Crystal, System, Theory, Remark, "log10 of the equilibrium site occupancy (fraction of sites) by the intact molecule at 400 °C, neglecting reactions"
a-SiO2 with a surface OH coverage of 4.1 per nm², "MoO2Cl2 adsorbed on a full inhibitor layer of (3-aminopropyl)triethoxysilane (bound by APTES + H* → SiC7H18NO2* + C2H6O; 1.4 per nm²), less one molecule per cell,, surface cell area 1.45 nm², p = 10 Pa", transition-state theory on ωB97M-V//r²SCAN+rVV10, not checked against measurements; one patch of a glass that a learned potential made; the slab has a lower form; with estimated vibrations, -4.6